monoclinic HfO2 (P21/c, monoclinic), W–Y defect pair (W_Hf–Y_Hf), charge -1, spin 1, about C1 symmetry, nucleus: O with 1 W at 1.99 Å, 1 Hf at 2.03 Å and 1 Y at 2.29 Å, 1.99 Å from the atom with the most spin by HSE → ¹⁷O A_iso 0.14 MHz, anisotropic part b of the ¹⁷O hyperfine interaction (A∥ = a_iso + 2b) -2.65 MHz, ¹⁷O CQ -2.84 MHz, asymmetry parameter of the electric-field-gradient (EFG) tensor 0.48, local spin population from Voronoi analysis 0.064 electrons, p contribution to the site's PAW-sphere spin magnetisation 0.017 electrons
sapphire (Al2O3), Ga–Mg defect pair (Ga_Al–Mg_Al), charge +1, spin 1, about C1 symmetry, nucleus: O with 3 Al at 1.88 to 2.06 Å and 1 Mg at 2.34 Å, with the most spin by HSE → ¹⁷O A_iso -24.7 MHz, anisotropic part b of the ¹⁷O hyperfine interaction (A∥ = a_iso + 2b) -57.1 MHz, ¹⁷O CQ -12.4 MHz, asymmetry parameter of the electric-field-gradient (EFG) tensor 0.21, local spin population from Voronoi analysis 0.733 electrons, net s-electron spin within the atom's projector augmented-wave sphere 0.012 electrons
baddeleyite (ZrO2), C–Hf defect pair (C_O–Hf_Zr), charge +3, spin 1/2, on the O site with 3 Zr at a mean 2.09 Å, about C1 symmetry, nucleus: O with 1 C at 1.39 Å and 3 Zr at 2.21 to 2.63 Å, 1.39 Å from the atom with the most spin by PBEsol on HSE06 geometries → ¹⁷O A_iso -4.76 MHz, anisotropic part b of the ¹⁷O hyperfine interaction (A∥ = a_iso + 2b) -14.4 MHz, ¹⁷O CQ -7.18 MHz, local spin population from Voronoi analysis 0.098 electrons
ordered Hf0.5Zr0.5O2 (Pc, monoclinic), La–Ti defect pair (La_Hf–Ti_Hf), polar orthorhombic phase, Hf and Zr in alternate (001) planes, charge 0, spin 1/2, about C1 symmetry, nucleus: O with 1 Hf at 2.13 Å, 1 Ti at 2.16 Å, 1 O at 2.23 Å and 1 Zr at 2.26 Å, with the most spin by PBEsol on HSE06 geometries (remark: a lower, rearranged state exists) → ¹⁷O A_iso -37.4 MHz, anisotropic part b of the ¹⁷O hyperfine interaction (A∥ = a_iso + 2b) -77.6 MHz, ¹⁷O CQ -6.96 MHz, local spin population from Voronoi analysis 0.506 electrons